## LaFePdSb$_2$ (No. 129)
vdW-DF2 results
electronic density of states near the Fermi level (within about 0.2 eV): 0.802 states/eV per atom

## Ni3AuCu2Bi2 (Amm2)
DFT (PBEsol) results
electronic density of states near the Fermi level (within about 0.2 eV): 0.611 states/eV per atom

## VTe$_2$ (No. 187)
rev-vdW-DF2 results
electronic density of states near the Fermi level (within about 0.2 eV): 0.398 states/eV per atom
degree of spin polarisation around E$_F$: -28.47 %
maximum spin magnetic moment on a single atom: 0.912 μ_B

## IrPtGe$_2$Si$_2$ (No. 166)
DFT (LDA) results
electronic density of states near the Fermi level (within about 0.2 eV): 0.216 states/eV per atom